Computed values

[r²SCAN] complex of one oxygen vacancy and 2 hydrogen atoms near the interface of SiO₂ on the polar surfaces of GaN, SiO₂/GaN interface #2 (N-polar, (0001̄)), 1.4 Å on the amorphous SiO₂ side (remark: one site in one model; not checked against measurements): binding energy (positive if bound) relative to 2 separate atoms of interstitial H 3.9 Å into the amorphous SiO2 (Fermi level at the CBM of GaN) = 0.32 eV